Q: What does PET-OMAD-S (machine-learned potential) give for AgIn2AsSe2 (I-4m2)?
A: The bulk modulus B is 52 GPa.

Q: What does r2SCAN give for a (100)-oriented surface of AuBaSn3 (I4mm) (slab thickness = 10.0 Å)?
A: The mean nearest-neighbor separation is 2.923 Å, the film thickness measured between the outermost atomic centers is 7.906 Å and the shortest interatomic distance is 2.676 Å.

Q: What does r2SCAN give for SbTaTi (I4/mmm)?
A: The N(E) within ~0.4 eV of EF is 0.593 states/eV per atom.

Task: estimate the PET-OMat-S (machine-learned potential) result for a Pb-on-Mo substitution (Pb_Mo) (next to 9 Mo, 2 Ta and 3 Ti) in Mo8TaTi3 (Immm) (1/24 substitution).
Answer: substitution energy 2.17 eV

Task: estimate the PBEsol result for a neutral Ga-on-As antisite (Ga_As) in Al3AsGaP3 (Amm2) (pure-element reservoirs, 32-atom supercell).
Answer: formation energy E_f 2.67 eV

Task: estimate the PBEsol result for Al9Ir3Mo4Pt3W5 (P1).
Answer: cell volume per atom 14.9 Å³/atom

Task: estimate the r2SCAN result for a neutral O vacancy (V_O) (site 3 of 6) in HfO6Ti2 (P1) (pure-element reservoirs, 36-atom supercell).
Answer: formation energy E_f 4.93 eV

Q: What does TASK give for SrRuNiO6 (P312)?
A: The N(E) within ~0.2 eV of EF is 0.445 states/eV per atom, the spin polarisation of the electronic states near the Fermi level is 100 % and the maximum site-projected spin moment is 1.390 Bohr magnetons.

Task: estimate the PBEsol result for a neutral Zn vacancy (V_Zn) in AlLiO4Zn2 (I-42m) (supercell of 40 atoms).
Answer: net spin magnetic moment per cell 2 Bohr magnetons and maximum site-projected spin moment 0.274 Bohr magnetons

Task: estimate the PBEsol result for a neutral Te-on-S antisite (next to 1 Sn and 2 Te) in a sheet of SnTeS4 (36-atom cell).
Answer: computed maximum bandgap in the neighbourhood of the Fermi energy 0.677 eV and computed ε(lowest unoccupied) − ε(highest occupied) 0.677 eV

Task: estimate the PBEsol result for a neutral Au vacancy (V_Au) in Au2Cu3 (R-3m) (supercell of 35 atoms, under copper-rich conditions).
Answer: formation energy E_f 1.57 eV

Q: What does PBEsol give for a Co-on-Zn substitution (Co_Zn) in ilmenite-type O3SiZn (R-3) (1/8 substitution)?
A: The net spin magnetic moment per cell is 3 Bohr magnetons and the maximum site-projected spin moment is 2.497 Bohr magnetons.